Simulation summary

- O-site F dopant in amorphous InGaZnO (In/Ga/Zn = 1/2/1): DD-PBE0 (remark: a learned potential made the glass; not checked against measurements; a lower hop is often missed; one hop doesn't show how mobile it is) standard deviation across sites of the lowest single-hop activation energy of F, charge +1 0.40 eV
- H-occupied O vacancy in amorphous In-Sc oxide with In:Sc = 5:1: DD-PBE0 (remark: a learned potential made the glass; not checked against measurements; in r2SCAN it would probably ionise first at some sites) inter-site standard deviation of the lowest single-step barrier, metal-bound H to hydroxyl, charge +1 0.30 eV
- F interstitial in amorphous In-Ga-Zn-O (In:Ga:Zn = 1:1:2): HSE06 (relaxed in HSE06) (remark: a learned potential made the glass; not checked against measurements; a lower hop is often missed; one hop doesn't show how mobile it is) standard deviation across sites of the lowest single-hop activation energy of F, charge -1 0.35 eV
- an O vacancy in amorphous Ga-Zn oxide (Ga:Zn = 5:1): HSE06 (relaxed in HSE06) (remark: a learned potential made the glass; not checked against measurements) site-to-site standard deviation of the minimum single-hop vacancy migration barrier, q = +2 0.37 eV